DFT results

formula, symmetry, case, theory, theoretical band gap [eV]
monoclinic Ag₂HgSiSeTe₃, "Cm, No. 8", -, HSE06 hybrid DFT, 0.84
trigonal WVSTe₃, "P3m1, No. 156", spins alternating (0001) planes, rev-vdW-DF2, 0.00
orthorhombic RbKC₂O₂, "Cmcm, No. 63", +3% uniaxial strain along [010], DFT-LDA, 1.82
cubic perovskite SrTaO3, Pm-3m, +1.5% biaxial strain in the (110) plane, DFT (PBEsol), 0.00
trigonal Hf₃TiS₂Se₆, "P3m1, No. 156", -, GLLB-SC, 0.51
cubic PtAsS, "P2₁3, No. 198", -, r2SCAN meta-GGA, 0.00
trigonal barium tantalum chromium oxide Ba₃Ta₂CrO₉, "P3̄m1, No. 164", -, r2SCAN-L, 0.00
orthorhombic Y₂Ni₃RhB₄C₂, "C222, No. 21", -, TM, 0.00